With PBEsol, we obtain for orthorhombic ZrPdSi (Pnma) (r²SCAN meta-GGA geometry, axes labelled c, a, b from longest to shortest) a vF (Fermi-surface average) of 3.26 ×10⁵ m/s.